Calculated properties

When LaInTeSe (R3m) is calculated with SevenNet-0 (machine-learned potential), the lowest zone-center optical phonon frequency (negative if imaginary) is 31.39 cm⁻¹. When monoclinic Ti3Ga7 (C2/m) is calculated with MACE-MPA-0 (machine-learned potential), the lowest zone-center optical phonon frequency (negative if imaginary) is 88.32 cm⁻¹. We ran MACE-MPA-0 (machine-learned potential) on monoclinic La6Bi3PSe2 (C2/m) and found that its lowest zone-center optical phonon frequency (negative if imaginary) is 43.98 cm⁻¹. We ran DFT-PBEsol on orthorhombic CoPtNiSi3 (Pmm2) and found that its lowest zone-center optical phonon frequency (negative if imaginary) is 91.85 cm⁻¹. When YGaPbSi (P4/mmm) is calculated with DFT-HSE06, the lowest zone-center optical phonon frequency (negative if imaginary) is 37.88 cm⁻¹. We ran PET-OMat-S+D3(BJ) (machine-learned potential) on HgF (I4/mmm) (at 0.5 GPa) and found that its lowest zone-center optical phonon frequency (negative if imaginary) is 40.83 cm⁻¹. When rhombohedral Y6NbSe12 (R-3) is calculated with MACE-MPA-0 (machine-learned potential), the lowest zone-center optical phonon frequency (negative if imaginary) is -57.70 cm⁻¹. We ran DFT-PBEsol on tetragonal Ti3NbCu2 (P4/mmm) and found that its lowest zone-center optical phonon frequency (negative if imaginary) is 101.2 cm⁻¹. When tetragonal Ir5Sn2 (P4/mmm) is calculated with MACE-MPA-0 (machine-learned potential), the lowest zone-center optical phonon frequency (negative if imaginary) is 54.16 cm⁻¹. When tetragonal CrPt4PdP (P4/mmm) is calculated with PET-OMat-S (machine-learned potential), the lowest zone-center optical phonon frequency (negative if imaginary) is 58.71 cm⁻¹. We ran DFT-PBEsol on Co3As (Pm-3n) and found that its lowest zone-center optical phonon frequency (negative if imaginary) is -69.31 cm⁻¹. We ran PET-OMat-S (machine-learned potential) on tetragonal Nb5MnPt4 (P4/mmm) and found that its lowest zone-center optical phonon frequency (negative if imaginary) is 32.00 cm⁻¹. We ran DFT-PBEsol on tetragonal Ca3Ag2Al (P4/mmm) and found that its lowest zone-center optical phonon frequency (negative if imaginary) is 64.03 cm⁻¹. We ran MACE-MPA-0 (machine-learned potential) on hexagonal Ba2PdNiSb2 (P-6m2) and found that its lowest zone-center optical phonon frequency (negative if imaginary) is 50.25 cm⁻¹. We ran PET-OMat-S+D3(BJ) (machine-learned potential) on monoclinic C2H16Ga9N (P21) and found that its lowest zone-center optical phonon frequency (negative if imaginary) is 20.21 cm⁻¹. We ran PET-MAD-S 1.6 (machine-learned potential) on trigonal NaCaLaBr6 (P3) and found that its lowest zone-center optical phonon frequency (negative if imaginary) is 50.93 cm⁻¹.